[DFT-r2SCAN] BaCo₂SnN₂ (space group P1̄): E_form = -0.25 eV per atom
[r²SCAN+rVV10] InAlSn3N4 (space group P3m1): E_form = -0.12 eV per atom
[DFT-r2SCAN] SrNbWTe5 (space group P4/nbm): E_form = -0.44 eV per atom
[r²SCAN+U] MnTcF₆ (space group Pmn2₁): E_form = -2.67 eV per atom